First-principles data

Task: estimate the HSE06 on a learned potential's paths result for oxygen vacancy (V_O) diffusion in ordered BaZr0.125Ti0.875O3 (I4mm) (ion charge: -2, path: the easiest).
Answer: diffusion barrier 0.66 eV